Computed values

Q: What does GGA-PBEsol give for the (010) surface of VHf3NbC5 (Imm2) (4.5 Å film)?
A: The workfunction is 3.3 eV.

Task: estimate the HSE06 result for a (010) film of Mn2GeO4 (about 14 Å thick, with Zn for the outermost Mn).
Answer: valence band maximum below the vacuum level 5.7 eV

Q: What does BEEF-vdW give for a (010) slab of Rh5Cu (C2/m, no. 12) (7.5 Å slab)?
A: The workfunction is 5.3 eV.

Q: What does PBEsol+DMFT give for Mn substituting for Bi (site 2 of 2) in rhombohedral BaBiO3 (R-3) (1 in 6)?
A: The largest lasting magnetic moment of any d shell in the paramagnetic regime is 3.200 Bohr magnetons and the max. d-shell μ_inst is 3.404 Bohr magnetons.

Task: estimate the GGA-PBEsol result for the (11-20) surface of LaZnAsN (P63mc) (4.0 Å film).
Answer: surface energy γ 0.8 J m-2

Q: What does r²SCAN give for a vanadium dopant on a Mo site in TiMoSi (Pnma, no. 62) (substitution level 1/8)?
A: The lattice parameter along the a axis is 6.706 Å, the lattice parameter b is 3.345 Å, the lattice constant c is 8.035 Å, the average distance from the dopant site to its 10 nearest neighbors is 2.687 Å and the relative change in volume per atom is -0.703 %.

Task: estimate the TM result for a neutral Ga vacancy (site 2 of 2) in In5Ga2As7 (R3m) (42-atom cell) (remark: doubtful: the moment doesn't fit the electron count, so bands are partly filled on this k-mesh).
Answer: total spin moment per cell 1.208 Bohr magnetons and maximum local spin moment 0.177 Bohr magnetons

Task: estimate the HSE06 result for a (110) slab of Cs2GeBr6 (Fm-3m, no. 225) (15.1 Å slab).
Answer: valence band maximum below the vacuum level 7.1 eV